Simulation summary

compound	system	method	remark	fluorine binding energy (> 0 if bound) relative to the interstitial 8.8 Å within Si0.5Ge0.5, EF at mid-gap of Si0.5Ge0.5 [eV]	ΔEb (positive if bound) with respect to F_i 8.8 Å deep in the Si0.5Ge0.5, EF = E_CBM(Si0.5Ge0.5) [eV]
O vacancy with added F near the interface of SiO2 on relaxed Si0.5Ge0.5(001)	0.0 Å into the amorphous SiO2 from interface 1	r2SCAN	one site in one model; its depth differs with its charge; not checked against measurements	1.01	1.00